Simulation summary

Fe2VAl in Fm-3m, pair: Al V / a learned potential, in random cells that it relaxed and DFT didn't / E_ord (MLIP energies, cells relaxed with the MLIP and not DFT) 62 meV per atom
Li3Al3Se4S2 in Pna21, pair: S Se / a learned potential, in random cells that it relaxed and DFT didn't / E_ord (MLIP energies, cells relaxed with the MLIP and not DFT) 2 meV per atom
Lu2Fe3Al in P63/mmc, pair: Al Fe / a learned potential, in random cells that it relaxed and DFT didn't / E_ord (MLIP energies, cells relaxed with the MLIP and not DFT) 17 meV per atom
Mg2Ni5In3 in R-3m, pair: In Mg / a learned potential, in random cells that it relaxed and DFT didn't / E_ord (MLIP energies, cells relaxed with the MLIP and not DFT) 27 meV per atom
Pd2AgGa in I4/mmm, pair: Ag Ga / a learned potential, in random cells that it relaxed and DFT didn't / E_ord (MLIP energies, cells relaxed with the MLIP and not DFT) -3 meV per atom
MgMn7O8 in P-42m, pair: Mg Mn / a learned potential, in random cells that it relaxed and DFT didn't / E_ord (MLIP energies, cells relaxed with the MLIP and not DFT) 1 meV per atom